First-principles data

When ZnCd4S4Se [No. 160] (+1.2% biaxial strain in the (0001) plane) is calculated with PBEsol (remark: doubtful), the static relative permittivity is 10.3.
When lithium hydride [No. 160] (-4.5% biaxial strain in the (0001) plane) is calculated with r2SCAN+D4, the static relative permittivity is 11.0. Experiment gives unstrained LiH (Fm-3m) a static permittivity of 12.9 (298 K, 7Li isotope).
When Lu2S2Se [No. 71] is calculated with optB88-vdW, the atomic volume is 25.6 Å3/atom.
When Zn3CdS3Te [No. 8] is calculated with PET-OMAD-S (machine-learned potential) (remark: without LO-TO splitting), the highest Γ-point phonon frequency is 305 cm⁻¹.
We ran GW (G0W0 from r2SCAN) on ZnBeSi2Sb3P [No. 1] and found that its calculated bandgap is 1.27 eV.
When Ba2SiGeSe6 [C2] is calculated with MACE-MPA-0+D3(BJ) (machine-learned potential), the ω_max(Γ) of the simulation cell is 433.2 cm⁻¹.
When Al2CuNi [No. 8] is calculated with PBEsol, the intrinsic resistivity at 300 K is 7.1 μΩ-cm.
We ran LDA on TeCl3 [No. 8] and found that its lowest optical phonon frequency at Γ (imaginary shown as negative) is 51.79 cm⁻¹.
We ran TPSSh on ScRbO2 [No. 194] (at 1.5 GPa) and found that its calculated bandgap is 4.57 eV.
When magnesium indium selenide [No. 97] is calculated with GW (G0W0 from r2SCAN), the calculated minimum direct band gap is 0.900 eV.
We ran r2SCAN on Nb3TaC2P2 [No. 156] and found that its ΔE_f is -0.91 eV/atom.
We ran PBEsol on Zn3Cd4S6Se [No. 160] (-1% biaxial strain in the (0001) plane) and found that its calculated bandgap is 0.63 eV.
We ran r2SCAN on Ni5Fe [No. 123] and found that its lowest optical phonon frequency at Γ (imaginary shown as negative) is 108.9 cm⁻¹.
We ran MACE-MPA-0 (machine-learned potential) on LaNiPdAs2 [I-4m2] (+0.5% biaxial strain in the (110) plane) and found that its atomic volume is 18.7 Å3/atom.
We ran LAK on CuAgIn4 [P4/mmm] (remark: doubtful: it includes the strain energy of another functional's geometry) and found that its ΔE_f is 0.00 eV/atom.
When Ba4As2HBr [No. 166] (+3% biaxial strain in the (0001) plane, other dimensions held) is calculated with r2SCAN+D4 (remark: without LO-TO splitting), the highest Γ-point phonon frequency is 587 cm⁻¹.
We ran LDA on Co4Fe [No. 166] and found that its density of states within about 0.2 eV of the Fermi energy is 1.260 states/eV per atom, its near-E_F spin polarization is -54.86 % and its max. atomic spin moment m_s is 2.275 Bohr magnetons.
We ran r2SCAN on In2Tl3Cl2Br3 [No. 8] (-2.4% biaxial strain in the (001) plane) and found that its lowest optical phonon frequency at Γ (imaginary shown as negative) is 24.95 cm⁻¹.
We ran PBEsol on ZnKSO4F [No. 15] and found that its ΔE_f is -1.84 eV/atom.
When IrCr2 [No. 63] (+3.38% shear strain between [100] and [010]) is calculated with PBEsol (remark: without LO-TO splitting), the highest Γ-point phonon frequency is 280 cm⁻¹.
When SnCu4GeS6 [No. 8] is calculated with r2SCAN+D3(BJ)-ATM, the Cu2GeS3–Cu2SnS3 mixing energy (Imm2 endmembers as reference) is 2.985 meV per atom.
When Nb3Mo5 [No. 123] is calculated with r2SCAN, the intrinsic resistivity at 300 K is 4.4 μΩ-cm.
When Sn4PbGeSi2 [I-4] is calculated with r2SCAN, the atomic volume is 30.0 Å3/atom.
We ran HSE06+D3(BJ) on AsSb3Se4Te2 [No. 6] and found that its calculated bandgap is 0.35 eV.
When In5N2PAs2 [No. 44] is calculated with LDA, the density of states within about 0.4 eV of the Fermi energy is 0.058 states/eV per atom.
We ran r2SCAN on MgCa2Te3 [No. 164] and found that its ΔE_f is -1.60 eV/atom.
We ran r2SCAN on Au2PdBa [No. 166] and found that its D_calc is 10.34 g/cc, its mean nearest-neighbour distance is 2.861 angstrom, its lattice parameter a is 4.672 angstrom, its length of lattice vector c is 16.25 angstrom and its avg. NN distance at the Au site (10 neighbors) is 3.053 angstrom.
We ran PBEsol on ZnFr2Te2 [No. 72] and found that its electron band mass is 0.18 m_e.
We ran r2SCAN on CrGe2 [No. 139] (on the lattice of CrSi2) (remark: without LO-TO splitting) and found that its highest Γ-point phonon frequency is 363 cm⁻¹.
When SiGeO4 [No. 9] (+1.6% biaxial strain in the (001) plane, other dimensions held) is calculated with r2SCAN, the lowest optical phonon frequency at Γ (imaginary shown as negative) is 32.38 cm⁻¹, the mean clamped-ion dielectric constant is 2.310 and the zero-frequency electronic refractive index (directional average) is 1.520.
When Pd8V3Nb [No. 12] is calculated with r2SCAN, the Θ_D (elastic) is 376.8 K.
When ZrBi2BaO6 [No. 148] is calculated with PBEsol, the lowest optical phonon frequency at Γ (imaginary shown as negative) is 58.81 cm⁻¹, the mean clamped-ion dielectric constant is 5.164, the zero-frequency electronic refractive index (directional average) is 2.272 and the extraordinary minus ordinary refractive index is -0.048.